Computed values

compound & symmetry & functional & net magnetic moment μ [μ_B/atom] \\
\hline
BeZnGeSiAs4 & I-4 & DFT-HSE06 & 0.00 \\
Nb2Tl3Se4 & No. 166 & r2SCAN+rVV10 & 0.00 \\
Mo7TeO24 & P1 & DFT-r2SCAN & 0.00 \\
defect chalcopyrite zinc indium selenide & - & r2SCAN+rVV10 & 0.00 \\
AuLaSb & No. 194 & DFT-r2SCAN & 0.00 \\
InPbI3 & No. 148 & HSE06+D3 & 0.00 \\
Ta2HfB2 & No. 136 & DFT-r2SCAN & 0.00 \\
Cu4Sc3GaO8 & P63/mmc & DFT-r2SCAN & 0.00 \\